Simulation summary

At the DFT-r2SCAN level, Ba2AgAu3As4 [P-4m2] shows an absorption of a small sphere in water (400 to 700 nm) of 17 μm²/μm³ and an absorption of a small sphere in water (700 to 1350 nm) of 9.7 μm²/μm³. According to DFT-r2SCAN, ScTi2NbN4 [No. 10] has an absorption of a small sphere in water (400 to 700 nm) of 45 μm²/μm³ and an absorption of a small sphere in water (700 to 1350 nm) of 2.0 μm²/μm³. According to DFT-r2SCAN, Co2RhAl8 [No. 71] has an absorption of a small sphere in water (400 to 700 nm) of 11 μm²/μm³ and an absorption of a small sphere in water (700 to 1350 nm) of 6.3 μm²/μm³. At the DFT-r2SCAN level, Ti4GaAs [No. 124] shows an absorption of a small sphere in water (400 to 700 nm) of 17 μm²/μm³ and an absorption of a small sphere in water (700 to 1350 nm) of 4.9 μm²/μm³. According to DFT-r2SCAN, CePd2Al3 [P6/mmm] has an absorption of a small sphere in water (400 to 700 nm) of 20 μm²/μm³ and an absorption of a small sphere in water (700 to 1350 nm) of 6.6 μm²/μm³. At the DFT-r2SCAN level, La2PtO4 [No. 139] shows an absorption of a small sphere in water (400 to 700 nm) of 3.6 μm²/μm³ and an absorption of a small sphere in water (700 to 1350 nm) of 0.85 μm²/μm³. At the DFT-r2SCAN level, BaCu2P4 [Fddd] shows an absorption of a small sphere in water (400 to 700 nm) of 8.8 μm²/μm³ and an absorption of a small sphere in water (700 to 1350 nm) of 2.9 μm²/μm³. According to DFT-r2SCAN, Sc6InGa5 [No. 71] has an absorption of a small sphere in water (400 to 700 nm) of 13 μm²/μm³ and an absorption of a small sphere in water (700 to 1350 nm) of 3.5 μm²/μm³. According to r2SCAN+rVV10, Y8GeP3Te4 [No. 166] has an absorption of a small sphere in water (400 to 700 nm) of 12 μm²/μm³ and an absorption of a small sphere in water (700 to 1350 nm) of 11 μm²/μm³. At the DFT-r2SCAN level, YMg2GeN [No. 123] shows an absorption of a small sphere in water (400 to 700 nm) of 11 μm²/μm³ and an absorption of a small sphere in water (700 to 1350 nm) of 4.5 μm²/μm³. According to DFT-r2SCAN, LaPd4In2Sn [No. 166] has an absorption of a small sphere in water (400 to 700 nm) of 27 μm²/μm³ and an absorption of a small sphere in water (700 to 1350 nm) of 4.5 μm²/μm³. At the DFT-r2SCAN level, Sr2Y2Sn2S [No. 139] shows an absorption of a small sphere in water (400 to 700 nm) of 18 μm²/μm³ and an absorption of a small sphere in water (700 to 1350 nm) of 5.4 μm²/μm³. At the DFT-r2SCAN level, CaY3Fe [No. 221] shows an absorption of a small sphere in water (400 to 700 nm) of 22 μm²/μm³ and an absorption of a small sphere in water (700 to 1350 nm) of 6.1 μm²/μm³. According to DFT-r2SCAN, MoCu5 [No. 123] has an absorption of a small sphere in water (400 to 700 nm) of 16 μm²/μm³ and an absorption of a small sphere in water (700 to 1350 nm) of 3.5 μm²/μm³. At the r2SCAN+rVV10 level, Ni2RhTe6 [P-31m] shows an absorption of a small sphere in water (400 to 700 nm) of 17 μm²/μm³ and an absorption of a small sphere in water (700 to 1350 nm) of 4.5 μm²/μm³. At the DFT-r2SCAN level, orthorhombic IrSi shows an absorption of a small sphere in water (400 to 700 nm) of 6.5 μm²/μm³ and an absorption of a small sphere in water (700 to 1350 nm) of 6.1 μm²/μm³. At the r2SCAN+rVV10 level, SrSb [No. 194] shows an absorption of a small sphere in water (400 to 700 nm) of 23 μm²/μm³ and an absorption of a small sphere in water (700 to 1350 nm) of 0.76 μm²/μm³. At the DFT-r2SCAN level, Ca2Pd6P [R-3m] shows an absorption of a small sphere in water (400 to 700 nm) of 18 μm²/μm³ and an absorption of a small sphere in water (700 to 1350 nm) of 6.1 μm²/μm³. At the DFT-r2SCAN level, Y3AuGa3Ge2 [No. 189] shows an absorption of a small sphere in water (400 to 700 nm) of 11 μm²/μm³ and an absorption of a small sphere in water (700 to 1350 nm) of 4.9 μm²/μm³. According to DFT-r2SCAN, SrMgZn17 [No. 160] has an absorption of a small sphere in water (400 to 700 nm) of 7.7 μm²/μm³ and an absorption of a small sphere in water (700 to 1350 nm) of 2.6 μm²/μm³. According to r2SCAN+rVV10, Bi2Te3-type In2Te3 [No. 166] has an absorption of a small sphere in water (400 to 700 nm) of 12 μm²/μm³ and an absorption of a small sphere in water (700 to 1350 nm) of 4.4 μm²/μm³. At the DFT-r2SCAN level, La2Pd4InAs3 [No. 115] shows an absorption of a small sphere in water (400 to 700 nm) of 18 μm²/μm³ and an absorption of a small sphere in water (700 to 1350 nm) of 7.7 μm²/μm³. According to DFT-r2SCAN, Ni5Cu2Zn5 [No. 12] has an absorption of a small sphere in water (400 to 700 nm) of 20 μm²/μm³ and an absorption of a small sphere in water (700 to 1350 nm) of 4.7 μm²/μm³. According to DFT-r2SCAN, Ca3Mg2Rh [No. 15] has an absorption of a small sphere in water (400 to 700 nm) of 32 μm²/μm³ and an absorption of a small sphere in water (700 to 1350 nm) of 6.8 μm²/μm³.